compound	space group	functional	average Bader volume per Rb atom [Å³]	average Bader volume per Lu atom [Å³]	average Bader volume per Mg atom [Å³]	average Bader volume per Te atom [Å³]
RbLuMgTe3	P21/m	r2SCAN+rVV10	29.7	16.1	6.9	51.8